Crystal; Space group; System; Method; Remark; Result
AgRhGeS4; Imma; at 600 K; DFT-r2SCAN; -; "κ_lat 2.4 W/mK; phonon thermal conductivity of the isotopically pure crystal 2.5 W/mK; κph with boundary scattering for 100 nm grains 1.7 W/mK; lattice thermal diffusivity αL 1.1 mm²/s; CV 2.14 MJ/(m³ K); Cv-weighted anharmonic phonon linewidth as % of frequency 2.9"
Ge2ON2; Cmc21; free carriers (electrons); HSE06 + SOC; -; "absolute Seebeck coefficient S(T = 900 K) at doping level N = 1e+18 cm⁻³ -494 μV K⁻¹; absolute Seebeck coefficient S(T = 900 K) at doping level N = 1e+19 cm⁻³ -299 μV K⁻¹; absolute Seebeck coefficient S(T = 900 K) at doping level N = 1e+20 cm⁻³ -126 μV K⁻¹"
InCu2Ho2; P4/mbm; -; DFT-r2SCAN; -; "average on-site harmonic force constant for holmium 92 N/m; average on-site harmonic force constant for copper 71 N/m; average on-site harmonic force constant for indium 65 N/m"
AlCaCsF6; Imma; -; DFT-r2SCAN; has imaginary modes; "most negative phonon frequency -52 cm⁻¹; highest lattice vibrational frequency 684 cm⁻¹; highest LO phonon frequency at Γ 679 cm⁻¹"